DFT results

According to rev-vdW-DF2, cyclo[CH(O)CH2CH2CHCHCH]_ad + O_ad → cyclo[CH(O)CH2CHCHCHCH]_ad + OH_ad on the (10-15) surface of Ru has a r(C···H) of the scissile bond in the transition structure of 1.44 Å, a H-O bond length in the transition state (forming bond) of 1.15 Å, an imaginary frequency of the transition state (magnitude, rigid slab) of 1127 cm^-1, a Bader charge on the adsorbate in the transition state (net) of -1.28 e and a zero-point energy correction to the forward activation energy of -0.16 eV.

According to rev-vdW-DF2, the reaction PhEt* → cyclo[C(CHCH3)CHCHCHCHCH]* + H* on Mo(111) (PhEt: ethylbenzene) has a r(C···H) of the scissile bond in the transition structure of 1.56 Å, an imaginary frequency of the transition state (magnitude, rigid slab) of 969 cm^-1, a Bader charge on the adsorbate in the transition state (net) of -1.30 e and a zero-point energy correction to the forward activation energy of -0.13 eV.

According to rev-vdW-DF2, the reaction CH3CH* → CH3C* + H* on Rh(111) has a r(C···H) of the scissile bond in the transition structure of 1.41 Å, an imaginary frequency of the transition state (magnitude, rigid slab) of 351 cm^-1, a Bader charge on the adsorbate in the transition state (net) of -0.17 e and a zero-point energy correction to the forward activation energy of -0.06 eV.